With transition-state theory on optB88-vdW//r2SCAN+rVV10, we obtain for the reaction O-[C4H12NSi]* + HfCp(OMe)3 → O-Hf(C5H5)(OMe)2* + [C4H12NSi]OMe (HfCp(OMe)3 = (cyclopentadienyl)trimethoxohafnium) at a full inhibitor layer of bis(dimethylamino)dimethylsilane (bound by SiMe2(NMe2)2 + H* → SiC4H12N* + C2H7N; 2.1 per nm²) on amorphous SiO2 with 4.1 OH/nm² (1.45 nm² cell, gas at 10 Pa) (remark: not checked against measurements; an unconfirmed saddle; one patch of a glass that a learned potential made; the slab has a lower form; with estimated vibrations) a log10 k_fwd (k_fwd in s⁻¹, adsorbed reactant) at 250 °C of -8.1. Calculations on the reaction O-[C3H7Cl2Si]* + MoO2Cl2 → O-MoOCl2(O[C3H7Cl2Si])* at a full inhibitor layer of trichloro(propyl)silane (bound by Si(nPr)Cl3 + H* → SiC3H7Cl2* + HCl; 2.7 per nm²), less one molecule per cell, on amorphous Al2O3 with 7.2 OH/nm² (1.11 nm² cell, gas at 10 Pa) with transition-state theory on rev-vdW-DF2//r2SCAN+rVV10 (remark: not checked against measurements; from a constrained structure, not a true saddle; one patch of a glass that a learned potential made; the slab has a lower form; with estimated vibrations) yield a log10 k_fwd (k_fwd in s⁻¹, adsorbed reactant) at 400 °C of 5.6. With transition-state theory on rev-vdW-DF2//r2SCAN+rVV10, we obtain for the reaction N-H* + Ru(tmm)(CO)3 → N-Ru(CO)3(tmm·H)* (Ru(tmm)(CO)3 = tricarbonyl(trimethylenemethane)ruthenium) at a full inhibitor layer of 1,2,4-triazole (bound by triazole + NH2* → C2H2N3* + NH3; 3.4 per nm²), less one molecule per cell, on a-Si3N4 slab terminated by NH2 (4.3 nm⁻²) and NH (4.3 nm⁻²) (1.16 nm² cell, gas at 10 Pa) (remark: not checked against measurements; its edge-sharing tetrahedra may be unusually reactive; one patch of a glass that a learned potential made; the slab has a lower form; with estimated vibrations) a log10 k_fwd (k_fwd in s⁻¹, adsorbed reactant) at 250 °C of -4.5. With transition-state theory on optB88-vdW//r2SCAN+rVV10, we obtain for the reaction O-H* + HfCl4 → O-HfCl3* + HCl at a full inhibitor layer of 2,2,6,6-tetramethyl-3,5-heptanedione (enol) (bound by Hthd + OH* → C11H19O2* + H2O; 1.7 per nm²) on amorphous HfO2 with 6.7 OH/nm² (1.19 nm² cell, gas at 10 Pa) (remark: not checked against measurements; a surface atom is drawn up, over an unknown barrier; an unconfirmed saddle; one patch of a glass that a learned potential made; with estimated vibrations) a log10 k_fwd (k_fwd in s⁻¹, adsorbed reactant) at 250 °C of 3.1. Calculations on the reaction Ru(tmm)(CO)3 → Ru(tmm)(CO)2* + CO* (Ru(tmm)(CO)3 = tricarbonyl(trimethylenemethane)ruthenium) at a full inhibitor layer of bis(dimethylamino)dimethylsilane (bound by SiMe2(NMe2)2 → SiC6H17N2* + ½ H2; 1.9 per nm²) on clean Ru(0001) surface (1.57 nm² cell, gas at 10 Pa) with transition-state theory on optB88-vdW//r2SCAN+rVV10 (remark: not checked against measurements; from a constrained structure, not a true saddle; the inhibitors move aside, over an unknown barrier; the top may be a constrained point on the way into the layer; with estimated vibrations) yield a log10 k_fwd (k_fwd in s⁻¹, adsorbed reactant) at 250 °C of -1.9.